Simulation summary

crystal; space group; system; method; theoretical energy band gap [eV]; experiment
L12 ZrIr₃; No. 221; -; r2SCAN meta-GGA; 0.0; -
C1 N1 Zr8; No. 225; -; HSE06 hybrid DFT; 0.0; -
ZrS3; P21/m; -3% uniaxial strain along [010]; HISS+SOC; 2.0; unstrained ZrS3 (monoclinic, P21/m): optical gap = 2.17 eV (single crystal, optical transmission)
Mg1 O2 Sn1; No. 107; biaxial ε∥ = -0.5%, (100) plane; r2SCAN+D3(BJ); 2.4; -
Br1 Ca3 I2 P1; No. 6; cell parameters taken from Cd₃PBrI₂; DFT (PBEsol); 2.0; -
Br2 Ca3 Cl1 Sb1; No. 123; -; WC; 1.7; -
In2GaAl2P5; I-4m2; -; HSE06 hybrid DFT; 2.2; -
CsAuMgTe2; Cmme; -3% biaxial strain in the (010) plane; WC; 2.0; -